Computed values

rev-vdW-DF2 predicts that MoSe2 (3 ML, layer sequence AbA BcB AbA) (stacking listed bottom to top, anions in uppercase, symmetric dual-gate doping, electronic temperature 300 K, fixed atomic positions) (remark: not checked against measurements; rough if the carriers fill a light pocket) has a Fermi level minus the valence band maximum with 3×10¹³ holes per cm² of -63 meV, a Fermi level minus the valence band maximum with 1×10¹³ holes per cm² of -7 meV, a Fermi level minus the valence band maximum with 0.3×10¹³ holes per cm² of 33 meV, a Fermi level minus the conduction band minimum with 0.3×10¹³ electrons per cm² of -70 meV, a Fermi level minus the conduction band minimum with 1×10¹³ electrons per cm² of -37 meV and a Fermi level minus the conduction band minimum with 3×10¹³ electrons per cm² of -3 meV. DFT (LDA) gives a 4-layer stack of H-MoTe2 in AbA BcB AbA BcB stacking (stacking listed bottom to top, anions in uppercase, symmetric dual-gate doping, electronic temperature 300 K, fixed atomic positions) (remark: not checked against measurements; rough if the carriers fill a light pocket) a Fermi level minus the valence band maximum with 3×10¹³ holes per cm² of 20 meV, a Fermi level minus the valence band maximum with 1×10¹³ holes per cm² of 44 meV, a Fermi level minus the valence band maximum with 0.3×10¹³ holes per cm² of 74 meV, a Fermi level minus the conduction band minimum with 0.3×10¹³ electrons per cm² of -69 meV, a Fermi level minus the conduction band minimum with 1×10¹³ electrons per cm² of -35 meV and a Fermi level minus the conduction band minimum with 3×10¹³ electrons per cm² of -1 meV. rev-vdW-DF2 with spin-orbit coupling predicts that an antiparallel bilayer of WS2 on MoS2 in AbA BaB stacking (sites lettered from the bottom, anions in capitals, strained to a common lattice, doped by two symmetric gates, carriers at 300 K, atoms held fixed) (remark: not checked against measurements; rough if the carriers fill a light pocket) has a Fermi level minus the valence band maximum with 3×10¹³ holes per cm² of -69 meV, a Fermi level minus the valence band maximum with 1×10¹³ holes per cm² of -9 meV, a Fermi level minus the valence band maximum with 0.3×10¹³ holes per cm² of 31 meV, a Fermi level minus the conduction band minimum with 0.3×10¹³ electrons per cm² of -52 meV, a Fermi level minus the conduction band minimum with 1×10¹³ electrons per cm² of -26 meV and a Fermi level minus the conduction band minimum with 3×10¹³ electrons per cm² of -6 meV. DFT (LDA) gives double-layer MoSi2N4 with no interlayer rotation and AbBcBbA BcCaCcB stacking order (stacking listed bottom to top, anions in uppercase, symmetric dual-gate doping, electronic temperature 300 K, fixed atomic positions) (remark: not checked against measurements; rough if the carriers fill a light pocket) a Fermi level minus the valence band maximum with 3×10¹³ holes per cm² of -58 meV, a Fermi level minus the valence band maximum with 1×10¹³ holes per cm² of -7 meV, a Fermi level minus the valence band maximum with 0.3×10¹³ holes per cm² of 33 meV, a Fermi level minus the conduction band minimum with 0.3×10¹³ electrons per cm² of -25 meV, a Fermi level minus the conduction band minimum with 1×10¹³ electrons per cm² of 9 meV and a Fermi level minus the conduction band minimum with 3×10¹³ electrons per cm² of 47 meV. rev-vdW-DF2 gives antiparallel bilayer ZrSe2 with AbC AcB stacking (stacking listed bottom to top, anions in uppercase, symmetric dual-gate doping, electronic temperature 300 K, fixed atomic positions) (remark: not checked against measurements; rough if the carriers fill a light pocket) a Fermi level minus the valence band maximum with 3×10¹³ holes per cm² of -129 meV, a Fermi level minus the valence band maximum with 1×10¹³ holes per cm² of -49 meV, a Fermi level minus the valence band maximum with 0.3×10¹³ holes per cm² of 9 meV, a Fermi level minus the conduction band minimum with 0.3×10¹³ electrons per cm² of -53 meV, a Fermi level minus the conduction band minimum with 1×10¹³ electrons per cm² of -22 meV and a Fermi level minus the conduction band minimum with 3×10¹³ electrons per cm² of 11 meV. rev-vdW-DF2 predicts that an antiparallel MoSe2-on-WSe2 heterobilayer with AbA CbC stacking (sites labeled bottom to top, uppercase for anions, layers strained to the same lattice parameter, carriers induced equally by top and bottom gates, Fermi-Dirac occupations at 300 K, frozen geometry) (remark: not checked against measurements; rough if the carriers fill a light pocket) has a Fermi level minus the valence band maximum with 3×10¹³ holes per cm² of -27 meV, a Fermi level minus the valence band maximum with 1×10¹³ holes per cm² of 18 meV, a Fermi level minus the valence band maximum with 0.3×10¹³ holes per cm² of 55 meV, a Fermi level minus the conduction band minimum with 0.3×10¹³ electrons per cm² of -74 meV, a Fermi level minus the conduction band minimum with 1×10¹³ electrons per cm² of -41 meV and a Fermi level minus the conduction band minimum with 3×10¹³ electrons per cm² of -6 meV. r²SCAN+rVV10 gives a 3-layer stack of InSe in AbbA CaaC AbbA stacking (stacking listed bottom to top, anions in uppercase, symmetric dual-gate doping, electronic temperature 300 K, fixed atomic positions) (remark: not checked against measurements; rough if the carriers fill a light pocket) a Fermi level minus the valence band maximum with 3×10¹³ holes per cm² of 10 meV, a Fermi level minus the valence band maximum with 1×10¹³ holes per cm² of 47 meV, a Fermi level minus the valence band maximum with 0.3×10¹³ holes per cm² of 80 meV, a Fermi level minus the conduction band minimum with 0.3×10¹³ electrons per cm² of 52 meV, a Fermi level minus the conduction band minimum with 1×10¹³ electrons per cm² of 128 meV and a Fermi level minus the conduction band minimum with 3×10¹³ electrons per cm² of 362 meV. r²SCAN+rVV10 predicts that MoS2 (3 ML, layer sequence AbA BcB AbA) (stacking listed bottom to top, anions in uppercase, symmetric dual-gate doping, electronic temperature 300 K, fixed atomic positions) (remark: not checked against measurements; rough if the carriers fill a light pocket) has a Fermi level minus the valence band maximum with 3×10¹³ holes per cm² of -84 meV, a Fermi level minus the valence band maximum with 1×10¹³ holes per cm² of -17 meV, a Fermi level minus the valence band maximum with 0.3×10¹³ holes per cm² of 25 meV, a Fermi level minus the conduction band minimum with 0.3×10¹³ electrons per cm² of -52 meV, a Fermi level minus the conduction band minimum with 1×10¹³ electrons per cm² of -17 meV and a Fermi level minus the conduction band minimum with 3×10¹³ electrons per cm² of 23 meV. DFT (LDA) gives a 3-layer stack of WSe2 in AbA BcB AbA stacking (sites lettered from the bottom, anions in capitals, doped by two symmetric gates, carriers at 300 K, atoms held fixed) (remark: not checked against measurements; rough if the carriers fill a light pocket) a Fermi level minus the valence band maximum with 3×10¹³ holes per cm² of -73 meV, a Fermi level minus the valence band maximum with 1×10¹³ holes per cm² of -12 meV, a Fermi level minus the valence band maximum with 0.3×10¹³ holes per cm² of 29 meV, a Fermi level minus the conduction band minimum with 0.3×10¹³ electrons per cm² of -64 meV, a Fermi level minus the conduction band minimum with 1×10¹³ electrons per cm² of -30 meV and a Fermi level minus the conduction band minimum with 3×10¹³ electrons per cm² of 6 meV. rev-vdW-DF2 gives a bilayer of α-In2Se3 (fourfold side up) on α-In2Se3 (fourfold side down) in AbBcA BaCcB stacking (sites lettered from the bottom, anions in capitals, doped by two symmetric gates, carriers at 300 K, atoms held fixed) (remark: not checked against measurements; rough if the carriers fill a light pocket) a Fermi level minus the valence band maximum with 3×10¹³ holes per cm² of 35 meV, a Fermi level minus the valence band maximum with 1×10¹³ holes per cm² of 64 meV, a Fermi level minus the valence band maximum with 0.3×10¹³ holes per cm² of 95 meV, a Fermi level minus the conduction band minimum with 0.3×10¹³ electrons per cm² of 70 meV, a Fermi level minus the conduction band minimum with 1×10¹³ electrons per cm² of 149 meV and a Fermi level minus the conduction band minimum with 3×10¹³ electrons per cm² of 378 meV. r²SCAN+rVV10 predicts that 3R-type bilayer BN with stacking sequence Ab-Bc (stacking listed bottom to top, anions in uppercase, symmetric dual-gate doping, electronic temperature 300 K, fixed atomic positions) (remark: not checked against measurements; rough if the carriers fill a light pocket) has a Fermi level minus the valence band maximum with 3×10¹³ holes per cm² of 3 meV, a Fermi level minus the valence band maximum with 1×10¹³ holes per cm² of 30 meV and a Fermi level minus the valence band maximum with 0.3×10¹³ holes per cm² of 58 meV. DFT (LDA) gives double-layer MoSSe with AbA BcB stacking order and S-terminated outer surfaces (planes S, Mo, Se, Se, Mo, S) (stacking listed bottom to top, anions in uppercase, symmetric dual-gate doping, electronic temperature 300 K, fixed atomic positions) (remark: not checked against measurements; rough if the carriers fill a light pocket) a Fermi level minus the valence band maximum with 3×10¹³ holes per cm² of -43 meV, a Fermi level minus the valence band maximum with 1×10¹³ holes per cm² of 6 meV, a Fermi level minus the valence band maximum with 0.3×10¹³ holes per cm² of 43 meV, a Fermi level minus the conduction band minimum with 0.3×10¹³ electrons per cm² of -70 meV, a Fermi level minus the conduction band minimum with 1×10¹³ electrons per cm² of -36 meV and a Fermi level minus the conduction band minimum with 3×10¹³ electrons per cm² of -2 meV. DFT (LDA) gives a bilayer of WSSe (S-W-Se from the bottom) on WSSe (Se-W-S from the bottom) in AbA BcB stacking (sites lettered from the bottom, anions in capitals, doped by two symmetric gates, carriers at 300 K, atoms held fixed) (remark: not checked against measurements; rough if the carriers fill a light pocket) a Fermi level minus the valence band maximum with 3×10¹³ holes per cm² of -99 meV, a Fermi level minus the valence band maximum with 1×10¹³ holes per cm² of -23 meV, a Fermi level minus the valence band maximum with 0.3×10¹³ holes per cm² of 20 meV, a Fermi level minus the conduction band minimum with 0.3×10¹³ electrons per cm² of -74 meV, a Fermi level minus the conduction band minimum with 1×10¹³ electrons per cm² of -41 meV and a Fermi level minus the conduction band minimum with 3×10¹³ electrons per cm² of -6 meV. DFT (LDA) predicts that untwisted double-layer WS2 with staggered AbA BcB stacking order (stacking listed bottom to top, anions in uppercase, symmetric dual-gate doping, electronic temperature 300 K, fixed atomic positions) (remark: not checked against measurements; rough if the carriers fill a light pocket) has a Fermi level minus the valence band maximum with 3×10¹³ holes per cm² of -78 meV, a Fermi level minus the valence band maximum with 1×10¹³ holes per cm² of -13 meV, a Fermi level minus the valence band maximum with 0.3×10¹³ holes per cm² of 28 meV, a Fermi level minus the conduction band minimum with 0.3×10¹³ electrons per cm² of -78 meV, a Fermi level minus the conduction band minimum with 1×10¹³ electrons per cm² of -45 meV and a Fermi level minus the conduction band minimum with 3×10¹³ electrons per cm² of -10 meV.